First-principles data

With HSE06 on r2SCAN geometries, we obtain for an O atom (bonded to 2 Ga and 1 Zn; 3.02 Å from the defect) at an O vacancy holding two H (charge +2; as one H on metal and a hydroxyl; the missing O was bonded to 1 In and 3 Zn; nearest metals Zn at 1.9 Å, In at 1.9 Å, Zn at 2.0 Å, Zn at 3.1 Å and Zn at 3.2 Å) in amorphous InGaZnO4 with a low mass density of 4.75 g cm⁻³ (remark: such values missed their lab check; a learned potential made the glass) a quadrupole coupling C_Q of ¹⁷O of 5.45 MHz. Calculations on the gas-phase dissociative electron attachment e⁻ + SiHMeCl → SiHCl + CH3⁻ with B2GP-PLYP-D3(BJ)//ωB97X-D3(BJ) (remark: not checked against measurements) yield a thermochemical threshold energy at 0 K of 2.51 eV. Calculations on a regular In-O bond near the interface of amorphous Al2O3 on amorphous In3GaZn2O8 (3.3 Å into the amorphous In3GaZn2O8 from interface 2, total charge 0, reaction: among the atoms of In-O + HF, a step that breaks Zn-O and O-H and forms Zn-O, Zn-O and O-H) with HISS + transition-state theory with a kT/h prefactor (remark: one path at one site in one model; a more direct path may be much lower; not checked against measurements) yield a log10 of the zero-point-corrected forward rate per second (at 125 °C) of -0.1, a log10 of the zero-point-corrected forward rate per second (at 400 °C) of 5.4, a log10 of the zero-point-corrected reverse rate per second (at 125 °C) of -4.9 and a log10 of the zero-point-corrected reverse rate per second (at 400 °C) of 2.6. Calculations on gas-phase ligand exchange between RuCl2(CO)3 and BH3 to form RuHCl(CO)3 and BH2Cl with transition-state theory with Eckart tunneling on PW6B95-D3(BJ)//ωB97X-D3(BJ) (remark: not checked against measurements; in ωB97M-V at 300 °C it's limited by collisions, so only an upper bound; overstated, as the saddle lies below the reactants) yield a log10 of the rate constant in cm³ molecule⁻¹ s⁻¹ (100 °C, high-pressure limit) of -9.2, a log10 of the rate constant in cm³ molecule⁻¹ s⁻¹ (200 °C, high-pressure limit) of -9.2, a log10 of the rate constant in cm³ molecule⁻¹ s⁻¹ (300 °C, high-pressure limit) of -9.1 and a log10 of the rate constant in cm³ molecule⁻¹ s⁻¹ (400 °C, high-pressure limit) of -9.1. Calculations on interstitial N in wurtzite AlN [P63mc] (charge -2, spin 1/2, about Cs symmetry, nucleus: Al with 4 N at 1.75 to 1.92 Å, 1.75 Å from the atom with the most spin) with DD-PBE0 on HSE06 geometries (remark: this charge is never the stable one) yield a quadrupole coupling eQVzz/h of ²⁷Al of -10.1 MHz and a net spin on the atom (in its Voronoi cell) of 0.002 electrons. Calculations on the 4H polytype of SiC (P6₃mc) with aluminum substituted for 2.78% of its silicon atoms (1.3×10²¹ dopants per cm³) (periodic array of neutral dopants, site beside 4 C (hexagonal), at the undoped r2SCAN lattice, site symmetry 3m, no spin-orbit coupling) with LAK on r2SCAN geometries (remark: not checked against measurements) yield a computed band gap of the undoped host of 3.008 eV. Calculations on wurtzite AlN with 25% Zn and 25% Si on the cation sublattice (stress-free, one quasi-random Al24Zn12Si12N48 cell, single domain) with HSE06 (remark: not checked against measurements) yield an elastic constant C11 of 375 GPa, an elastic constant C12 of 134 GPa, an elastic constant C13 of 107 GPa, an elastic constant C33 of 392 GPa and an elastic constant C44 of 108 GPa. Calculations on a vacancy of O in HfZrO4 [Pc] (polar orthorhombic phase, Hf and Zr in alternate (001) planes, charge +1, spin 1/2, on the O site with 1 Hf and 2 Zr at a mean 2.11 Å, about C1 symmetry) with PBEsol on HSE06 geometries yield a net spin on all the Hf atoms of 0.20 electrons, a net spin on all the O atoms of 0.37 electrons and a net spin on all the Zr atoms of 0.43 electrons. Calculations on gaseous SiOI2 (name: diiodooxosilicon) with ωB97M-V//ωB97X-D3(BJ) (remark: not checked against measurements) yield a vertical electron affinity of 0.85 eV, an adiabatic electron affinity of 2.17 eV and an anion vertical detachment energy of 3.10 eV. With harmonic transition-state theory on RPBE//rev-vdW-DF2, we obtain for the reaction Al(CH3)Br2* → Al(CH3)Br* + Br* on Mo(111) a log10 of the forward rate constant in s⁻¹ (200 °C) of 10.8, a log10 of the forward rate constant in s⁻¹ (300 °C) of 11.0, a log10 of the forward rate constant in s⁻¹ (400 °C) of 11.2, a log10 of the backward rate constant in s⁻¹ (300 °C, per site at unit coverages) of 8.1 and a log10 of the reaction probability per collision from the gas (300 °C) of 0.0. Calculations on an O vacancy in amorphous In-Zn oxide (In:Zn = 2:1) (mean over samples) with HSE06 (relaxed in HSE06) + transition-state theory with r2SCAN prefactors (remark: a learned potential made the glass; not checked against measurements) yield a log10 of the defect's diffusivity in cm²/s (charge +2, at 100 °C) of -16.0, a log10 of the defect's diffusivity in cm²/s (charge +2, at 200 °C) of -12.8, a log10 of the defect's diffusivity in cm²/s (charge +2, at 300 °C) of -10.7 and a log10 of the defect's diffusivity in cm²/s (charge +2, at 400 °C) of -9.2. Calculations on the gas-phase dissociation Sb(OEt)2⁻ → Sb(OEt) + OEt⁻ with ωB97M-V//ωB97X-D3(BJ) (remark: not checked against measurements) yield a dissociation energy at 0 K of 2.52 eV. With r2SCAN+rVV10, we obtain for 6-atom Ti cluster supported on α-cristobalite SiO2(101) with a single-silanol density of 4.9 nm⁻² (lowest form found, unreacted with the surface) (remark: this method missed its lab check; may include a change of the surface itself; rests on an intact structure that is metastable against reacting with the surface) a binding energy per atom against isolated adatoms (positive if bound) of 1.96 eV, an energy to detach one atom as an isolated adatom of 2.43 eV, an energy per atom relative to the bulk metal of 1.97 eV, a binding energy per atom against free atoms (positive if bound) of 2.91 eV, an energy to split into adsorbed clusters of 4 and 2 atoms of 2.57 eV and an energy to split into adsorbed clusters of 3 and 3 atoms of 3.73 eV. Calculations on a two-atom system of uncharged Mg and Hg in free space (lowest electronic state found, head-on collision, by centre-of-mass energy) with scalar-relativistic r2SCAN (remark: not checked against measurements) yield a distance of closest approach (at 1000 eV) of 0.560 Å and a distance of closest approach (at 3000 eV) of 0.3876 Å. Calculations on the aqueous species Ce(C2O4)(H2O)6⁺ (dodecahedral, doublet, ligand bound by 2 carboxyl O; ligand, in any protonation state: oxalate) with B3LYP-D4/C-PCM with no outer waters yield a O-H bond length of the most positive H of 0.971 Å, a zero-point energy of 435.9 kJ/mol and a coordination number of Ce of 8. With HISS + transition-state theory with a kT/h prefactor, we obtain for a Si3≡Si• dangling bond near the HfO2/Si(001) interface (0.6 Å into the Si from interface 1, the upper (001) face of Si against HfO2, total charge 0, reaction: Si• + H2 → Si-H + H) (remark: one path at one site in one model; the released atom ends up bonded, not free; the same calculation in HSE06 missed its lab check) a log10 of the zero-point-corrected forward rate per second (at 125 °C) of 0.9, a log10 of the zero-point-corrected forward rate per second (at 400 °C) of 6.0, a log10 of the zero-point-corrected reverse rate per second (at 125 °C) of 5.0 and a log10 of the zero-point-corrected reverse rate per second (at 400 °C) of 8.4.